trigonal In4Ga2N3As3 (P3m1)
functional: PBEsol
elastic constant C33: 170.4 GPa
elastic constant C44: 23.33 GPa
Poisson's ratio (Hill average): 0.353
Vickers hardness (empirical estimate): 4.045 GPa
longitudinal speed of sound in a polycrystal: 4.394 km/s
transverse speed of sound in a polycrystal: 2.094 km/s

Hf2Nb2CN3 (Pmmm)
functional: HSE06
density of states within about 0.2 eV of the Fermi level: 0.299 states/eV per atom

BiCrF6 (R-3)
functional: HSE06
remark: doubtful: it relaxed to a cell whose proportions differ from the given one's by over 8%
largest spin moment on one atom: 2.588 μB

tetragonal ReNi8 (I4/mmm)
functional: r2SCAN
theoretical band gap: 0.00 eV